First-principles data

formula & space group & theory & result \\
\hline
NbMnCo$_3$Si(02-21) surface & R3m & r²SCAN & specific surface energy 2.5 J/m² \\
YSc$_4$SbAs$_4$ & I4/m & GGA-PBEsol & ρ$_{calc}$ 5.30 g/cc; decomposition energy (negative if stable) 63 meV atom⁻¹; electronic density of states at the Fermi level N(E$_F$) 0.15 per eV per atom \\
Sr$_9$Ru$_{16}$O$_{48}$(O$_2$)$_2$ & P-1 & r²SCAN & E$_{form}$ -1.6 eV per atom \\
NaAg$_3$Ta$_4$O$_{12}$ & R3c & r²SCAN & net spin moment 0.0 μB/atom \\